Calculated properties

Li3O (space group P-3m1); r2SCAN meta-GGA; volume: 11 Å³/atom
monoclinic CuV<sub>8</sub>O<sub>20</sub> (20-1) surface (space group P2/m, no. 10); r2SCAN meta-GGA; surface energy: 0.3 J/m2
orthorhombic Cs<sub>2</sub>NiO<sub>3</sub> (space group Cmcm, no. 63); r2SCAN meta-GGA; density: 5.37 g/cm³; energy above competing phases: 107 meV/atom; cohesive energy: 3.59 eV/atom
VNi3P3 (space group Cm); r2SCAN+rVV10; density: 6.29 g/cm³; energy above competing phases: 48 meV/atom; cohesive energy: 4.93 eV/atom; states at Fermi level: 0.44 per eV per atom
Sc5Ni2 (space group C2/c), temperature: melting, phases: both; ab initio molecular dynamics (r2SCAN, at a learned potential's melting point); volume of the crystal at the calculated melting point, by ab initio dynamics: 20.76 Å³ per atom
orthorhombic indium(III) antimonide (space group Pnnm, no. 58); r2SCAN+rVV10; bulk modulus: 42 GPa [lab value: InSb (zincblende, F-43m): bulk modulus = 47 GPa]
In4Bi3Sb (space group P-43m); r2SCAN+rVV10; volume: 37 Å³/atom
orthorhombic cobalt ditelluride (120) surface (space group Pnnm, no. 58); r2SCAN+D4; surface energy: 0.6 J/m2
cubic MgSc<sub>2</sub>O<sub>4</sub> (310) surface (space group Fd-3m, no. 227); r2SCAN meta-GGA; surface energy: 1.6 J/m2
SrLa2Re4O12 (space group Pmm2); HSE06 hybrid DFT; formation energy: -2.1 eV/atom
hexagonal BeCN<sub>2</sub> (space group P6<sub>3</sub>cm, no. 185); r2SCAN meta-GGA; density: 2.52 g/cm³; energy above competing phases: -87 meV/atom; cohesive energy: 5.85 eV/atom
monoclinic CuCdAlTe<sub>3</sub> (100) surface (space group Cm, no. 8); r2SCAN+rVV10 (remark: may be polar); surface energy: 0.5 J/m2
monoclinic In<sub>2</sub>Ta<sub>2</sub>O<sub>5</sub> (space group Pm, no. 6); r2SCAN meta-GGA; volume: 17 Å³/atom
tetragonal Nb<sub>2</sub>V<sub>4</sub>InSn (103) surface (space group P4/mmm, no. 123); DFT (PBEsol); work function: 4.0 eV
cubic Be<sub>2</sub>O(NO<sub>3</sub>)<sub>2</sub> (space group Pa-3, no. 205); derived from DFT (r2SCAN); band gap of the r2SCAN run from which G0W0 starts: 1.98 eV
alpha-SnO (space group P4/nmm); r2SCAN meta-GGA; magnetic moment: 0.0 μB/atom
hexagonal TiCu<sub>3</sub>Au<sub>2</sub> (space group P6<sub>3</sub>/mmc, no. 194); r2SCAN meta-GGA; formation energy: -0.1 eV/atom
orthorhombic YGe<sub>3</sub>N<sub>5</sub> (space group Pna2<sub>1</sub>, no. 33); r2SCAN meta-GGA; volume: 13 Å³/atom
AlPO4 (space group P21); r2SCAN meta-GGA; shear modulus: 20 GPa; Young's modulus: 43 GPa [lab value: AlPO4 (berlinite, P3121): shear modulus = 33 GPa (single crystal, 298 K, isotropic average)]
rhombohedral PdGaAl (01-12) surface (space group R-3m, no. 166); r2SCAN meta-GGA; work function: 4.2 eV
Ga2O3 (space group Im-3m); r2SCAN meta-GGA; density: 5.71 g/cm³; energy above competing phases: 205 meV/atom; cohesive energy: 4.72 eV/atom [lab value: Ga2O3 (C2/m): cohesive energy = 4.94 eV per atom (heats of formation); Ga2O3 (α, R-3c): density = 6.4 g/cm³]
triclinic Ag<sub>4</sub>RuO<sub>5</sub> (space group P-1, no. 2); r2SCAN meta-GGA; volume: 13 Å³/atom
HgBeTe2 (space group P42/m); AFQMC on cohesion (against r2SCAN+rVV10); correction by AFQMC to the cohesive energy: -0.18 eV per atom
monoclinic Mg<sub>2</sub>WSe<sub>4</sub> (space group P2, no. 3); r2SCAN+rVV10; formation energy: -1.0 eV/atom
hexagonal LaSc<sub>2</sub>Ge<sub>3</sub> (space group P6<sub>3</sub>/mmc, no. 194); r2SCAN meta-GGA; volume: 24 Å³/atom
tetragonal NbWO<sub>4</sub> (space group I4<sub>1</sub>md, no. 109); r2SCAN+U; calculated band gap: 0.9 eV
orthorhombic ordered Sn<sub>0.5</sub>Ge<sub>0.5</sub> (space group Pnnm, no. 58); r2SCAN meta-GGA; magnetic moment: 0.0 μB/atom
hexagonal Sc<sub>2</sub>MnCo<sub>3</sub> (space group P6<sub>3</sub>/mmc, no. 194); rev-vdW-DF2; volume: 13 Å³/atom
rhombohedral CoFeScO<sub>4</sub> (space group R3m, no. 160); r2SCAN+U; largest atomic moment: 3.79 μB; magnetisation: 0.00 T; lead of parallel spins over the best other order: -138 meV per magnetic atom
Ba4CoFeN4 (space group P21/m); r2SCAN meta-GGA; magnetic moment: 0.0 μB/atom
rhombohedral ScMgNi<sub>5</sub> (space group R3m, no. 160); r2SCAN meta-GGA; largest atomic moment: 0.73 μB; magnetisation: 0.16 T; size of the spin polarisation at Fermi level: 47 %
KLaNiN2 (space group Pmmn); r2SCAN meta-GGA (remark: the magnetic order is undecided); magnetic moment: 0.0 μB/atom